First-principles data

amorphous mixed oxide of indium, gallium and zinc in the atomic proportions 2:2:1, Zn atom (neighbours O at 1.96, 2.01, 2.02, 2.15 and 2.23 Å; nearest metal Ga at 2.89 Å), quenched structure 3, no defects / DFT-r2SCAN (remark: not checked against measurements; a learned potential made the glass) / initial-state chemical shift of the Zn 1s binding energy from its mean in the defect-free film: -0.07 eV
rhodium silicide RhSi [Pnma], Ni_{Si} defect / DFT-PBEsol (remark: not checked against measurements; it's magnetic in only some functionals) / formation energy relative to the most stable Ni site in the extreme Rh-rich limit, where a native defect has zero formation energy: 0.00 eV / formation energy relative to the most stable Ni site in the extreme Si-rich limit, where a native defect has zero formation energy: 4.77 eV / E_f − E_f,min for Ni sites at mid-range chemical potentials: 1.75 eV
molybdenum silicide MoSi2 [I4/mmm], Va_{Mo} defect / r²SCAN + defect scattering theory (remark: not checked against measurements; only the initial slope, as a whole at.% may add far less) / isotropic average of the dilute-limit defect resistivity per at.%: 82.2 μΩ cm per at.% / a-axis residual resistivity per atomic percent in the dilute limit: 107 μΩ cm per at.% / out-of-plane (c-axis) residual resistivity per at.%, dilute limit: 32.5 μΩ cm per at.%
TaN(001)/a-HfO2/TaN(001) (+4.8 O/nm²), Hf atom (bonded to 7 O at 2.04 to 2.38 Å and 1 N at 2.36 Å; 2.5 Å into the amorphous HfO2 from the electrode's outer plane) in a stack / PBEsol ΔSCF on r²SCAN geometries (remark: atoms' shifts narrowly missed their lab check; one small model of the interface; the stack has a lower, rebuilt form; a final state screened by an electron from the metal, up to 1 eV under the poorly screened one; the oxide's binding energies are probably too high) / Hf 4f binding-energy shift from gaseous HfF4 (Fermi-level reference for the solid, vacuum-level reference for the gas): -8.25 eV
the gas-phase protolysis MoH2Cp2 + HCl → MoHCp2Cl + H2 / transition-state theory with Eckart tunneling on PBE0-D3(BJ)//ωB97X-D3(BJ) (remark: the same calculation in ωB97M-V missed its lab check on rates) / common logarithm of the high-pressure limiting rate coefficient in cm³ molecule⁻¹ s⁻¹ at 100 °C: -27.7 / common logarithm of the high-pressure limiting rate coefficient in cm³ molecule⁻¹ s⁻¹ at 200 °C: -24.5 / common logarithm of the high-pressure limiting rate coefficient in cm³ molecule⁻¹ s⁻¹ at 300 °C: -22.4 / common logarithm of the high-pressure limiting rate coefficient in cm³ molecule⁻¹ s⁻¹ at 400 °C: -20.9
amorphous mixed oxide of indium, gallium and zinc in the atomic proportions 5:1:3, O atom (bonded to 1 In, 1 Ga and 2 Zn; 3.94 Å from the defect) at interstitial H (charge +1; as a hydroxyl; nearest metals Zn at 2.3 Å, In at 2.6 Å, In at 2.7 Å, In at 2.8 Å and In at 2.9 Å) / HSE06 on r²SCAN geometries (remark: such values missed their lab check; a learned potential made the glass; the sign means little, as η is near 1) / ¹⁷O quadrupole coupling constant (C_Q): 2.21 MHz
SrTiO3 (perovskite, 8 f.u. cell, 4 Ca in place of Sr), one special quasirandom structure, (001) film biaxially strained by +3%, Pm phase, pseudocubic a ≤ b / PBEsol on r²SCAN+rVV10 geometries (remark: not checked against measurements; for one orientation of the dopants) / site-averaged aa component of the Ti Born effective charge tensor: 5.25 e / mean Born effective charge Z*_bb of Ti: 5.63 e / mean Z*_cc(Ti): 6.58 e / site-averaged aa component of the O Born effective charge tensor: -2.61 e / mean Born effective charge Z*_bb of O: -2.74 e / mean Z*_cc(O): -3.02 e
rutile (TiO2), Cu_{Ti} defect, charge 0, spin 3/2, about C1 symmetry, nucleus: O with 3 Ti at 1.91 to 2.00 Å, 3.54 Å from the atom with the most spin, mean of 2 alike / DFT-HSE06 (remark: a lower, rearranged state exists) / principal component of A(¹⁷O) with the smallest absolute value: -0.27 MHz / ¹⁷O A-tensor eigenvalue of intermediate magnitude: -0.57 MHz / ¹⁷O A-tensor eigenvalue of largest magnitude: -5.26 MHz / A_iso^core(¹⁷O): 1.34 MHz
low-density non-crystalline InGaZnO4 (mass density 5.53 g/cm³), Zn atom (bonded to 4 O; 3.55 Å from the defect) at interstitial H (charge +1; as a hydroxyl; nearest metals Zn at 2.4 Å, Ga at 2.5 Å, Ga at 2.5 Å, In at 2.6 Å and In at 3.0 Å) / DFT-r2SCAN (remark: not checked against measurements; a learned potential made the glass; without the cell's charged background, about 0.2 eV higher per unit of positive charge; with the core hole its sign may differ) / initial-state chemical shift of the Zn 1s binding energy from its mean in the defect-free film: -0.31 eV / change in the atom's initial-state Zn 1s binding energy on introducing the defect: 0.20 eV
HCN(ads) → CN(ads) + H(ads) on NiSi(010) (Ni/Si termination, b < a < c) / rev-vdW-DF2 (remark: the surface itself rearranges) / carbon-hydrogen distance in the activated complex (bond being broken): 1.54 angstrom / magnitude of the TS imaginary frequency with the slab atoms held fixed: 757 cm⁻¹ / net QTAIM charge on the adsorbate in the transition state: -1.05 e / zero-point energy correction to the forward activation energy: -0.16 eV
titanium silicide TiSi [Pnma], (111) facet, outer planes as cut: Ti/Si/Ti/Si at depths of 0.0/0.3/0.4/1.0 Å, axes: 6.5 × 3.6 × 5.0 Å / optB88-vdW//rev-vdW-DF2 (remark: not checked against measurements) / surface energy per unit area: 2.39 J/m²
a free-standing (100) film of 8 cation layers cut from non-polar orthorhombic (Pbcn) ZrO2, indexed on a 5.0 × 5.6 × 5.2 Å cell, bare / LDA on r²SCAN+rVV10 geometries (remark: not checked against measurements; the Pbcn crystal isn't quite a minimum; it may have no barrier to the lower form; only metastable) / surface energy per unit area (mean of both faces): 1.96 J/m² / excess energy over the monoclinic bulk crystal (space group P21/c): 643.3 meV per cation / magnitude of the vacuum-level offset between the two faces: 0.00 eV
gas-phase reaction Ru(C6H6)(cod) → Ru(cod) + C6H6, cod: 1,5-cyclooctadiene / PBE0-D3(BJ) / shortest Ru-C distance to the leaving group in the reactant geometry: 2.185 angstrom / longest Ru-C bond length to the leaving ligand in the reactant: 2.249 angstrom / total Wiberg-Mayer bond order to the leaving ligand: 1.70 / atoms-in-molecules (AIM) charge on the leaving ligand in the reactant: -0.17 e / electronic dissociation energy with fragments kept at their geometries in the reactant: 285 kJ/mol
Co [P6_3/mmc], cleavage along a (0001) plane doped with Sc at Co sites, 4.78 Sc atoms/nm² (1 per 4 primitive in-plane cells), charge-neutral supercell, cleavage plane between atomic layers 1.98 Å apart, Sc in the crystal prior to cleavage / DFT-PBEsol / Bader charge on Sc: 1.25 e / d_min(Sc-Co): 2.457 angstrom / Sc site moment, m(Sc): 0.21 μB / dilation normal to the plane of the sheet: 0.22 angstrom
hydrogen-terminated silicon (110) with one hydrogen atom on each outermost silicon atom, surface Si atom (bonded to 3 Si, and to O of the adsorbate; level with the adsorbate-free surface's top heavy atom) beside reacted MoO2Cl2 (turned into Cl2HMoO2 (with H from the slab, on Si)), areal coverage of 0.80 per square nanometer / r²SCAN ΔSCF on r²SCAN+rVV10 geometries (remark: its lab check passed, but had no case like this; other products may be lower) / Si 2p3/2 XPS binding energy referred to the vacuum level of the surface before adsorption and calibrated to a single measured peak: 104.83 eV / silicon 2p3/2 core-electron binding energy shift (ΔCEBE) from the same level in the substrate: 0.95 eV / initial-state contribution to the Si 2p3/2 core-level shift relative to the substrate peak: 0.62 eV / final-state contribution to the Si 2p3/2 core-level shift relative to the substrate peak: 0.33 eV
F in an interstitial site at the Si-terminated CoSi2(111)–Ti(0001) coincidence boundary, 1 solute per 0.86 nm², 7:12 surface unit cell match, twist angle 10.9°, Ti strain -2.2% and -2.2% / DFT-r2SCAN (remark: this method missed its lab check; an idealized interface, with no sites tried inside the Ti; the partner has distorted; the fracture surfaces are metastable; the host has moments that may be an artifact; the interface was relaxed in a higher electronic state; the conductor would break within itself first) / Rice-Wang ΔW_sep per solute, solute retained on the cleaved Ti surface (< 0 embrittling): -1.61 eV / change in the Griffith work of interfacial separation due to the solute (solute on the Ti fracture surface): -0.30 J/m²
a-InZnO (In:Zn = 1:3), O atom (bonded to 2 In and 2 Zn; 2.64 Å from the defect) at interstitial H (charge -1; as H on metal; nearest metals In at 2.0 Å, In at 2.1 Å, Zn at 2.4 Å, Zn at 2.6 Å and Zn at 2.7 Å) / HSE06 on r²SCAN geometries (remark: such values missed their lab check; a learned potential made the glass; usually not the lowest form at this charge; the sign means little, as η is near 1) / ¹⁷O quadrupole coupling constant (C_Q): -2.21 MHz
Ti(SiCl3)Cl2 + Cl⁺ dissociation channel of the isolated, rearranged Ti(SiCl3)Cl3⁺ ion / ωB97M-V//ωB97X-D3(BJ) (remark: not checked against measurements) / dissociation energy D_0: 9.16 eV
amorphous SiO2 with 4.1×10¹⁴ OH/cm², reaction O-H* + HfCp(NMe2)3 → O-Hf(C5H5)(NMe2)2* + HNMe2 (HfCp(NMe2)3 = (cyclopentadienyl)tris(dimethylamido)hafnium) at a full inhibitor layer of bis(dimethylamino)dimethylsilane (bound by SiMe2(NMe2)2 + H* → SiC4H12N* + C2H7N; 2.1 per nm²), surface cell area 1.45 nm² / rev-vdW-DF2//r²SCAN+rVV10 (remark: not checked against measurements; includes a rearrangement of the surface; one patch of a glass that a learned potential made; the slab has a lower form) / reaction energy to the adsorbed products, relative to the separated reactants: -0.58 eV / ΔE_r for non-interacting reactants going to non-interacting products: -0.31 eV
the reaction Ru(chd)(CO)* → Ru(CO)* + chd* on Ru/Si-terminated CsCl-type RuSi(110), chd: 1,3-cyclohexadiene / optB88-vdW//rev-vdW-DF2 (remark: the same calculation in rev-vdW-DF2 missed its lab check; the path may rise further; only an estimate, as no saddle converged) / intrinsic activation energy of the surface step, from the adsorbed reactant: 1.54 eV
Al_4 cluster supported on a WS2 monolayer, most stable cluster geometry obtained, surface reaction not included / DFT-PBEsol (remark: the same calculation in r2SCAN+rVV10 missed its lab check) / energy gain per atom on clustering of isolated adatoms (positive if clustering is favourable): 0.88 eV / E_detach (one atom to an isolated adatom): 1.83 eV / energy per metal atom referenced to the bulk phase of the metal: 1.61 eV / E_b = (E_slab + n E_atom − E_cluster/slab)/n: 2.20 eV / energy required to break up into separate 2- and 2-atom clusters on the surface: 2.45 eV
MoO dissociation step (MoO(a) → Mo(a) + O(a)) on Mo(110) with an existing carbon adlayer of 7.1 atoms/nm², supercell area of 1.12 nm² / rev-vdW-DF2 (remark: this method missed its lab check on clean surfaces' barriers; the surface itself rearranges; the layer rearranges into a lower form than its reference; the layer has a lower arrangement that the search missed; the layer rearranges into a higher form than its reference, and a lower one may exist; the search may have missed a lower arrangement of the layer; may include a further rebuilding of the surface; only an estimate, as no saddle converged) / E_a of the reverse step, with the products adsorbed apart as the reference: 0.93 eV
InP(110) (initially clean) + 8.2 HBr(ads) per nm², 1.47 nm² supercell / r²SCAN+rVV10 (remark: a rebuilt layer, which a real surface needn't reach; from a provisional projection) / mean ICOHP per Br–In bond, added Br with 1 In neighbours: -5.03 eV / mean ICOBI per Br–In bond, added Br with 1 In neighbors: 0.82
titanium aluminum carbide Ti2AlC [P6_3/mmc], O_{i} defect, most stable position, O coordination: 3 Al + 2 Ti / DFT-r2SCAN / smallest ħω of the three localized O modes in a rigid host lattice: 44 meV / O vibrational energy ħω (middle of three modes, frozen host lattice): 54 meV / ħω_max of the three O modes (fixed host): 54 meV